{"compound": "RhSn₄", "space_group": "#152", "system": "(112̄0)-plane biaxial strain: +2%, cell clamped out of plane", "method": "hybrid DFT (HSE06)", "density of states within about 0.4 eV of the Fermi energy [states/eV per atom]": 0.256, "total energy per atom referenced to zero strain [meV per atom]": 10.79, "⟨σ_∥⟩ (tension positive) [GPa]": 3.573}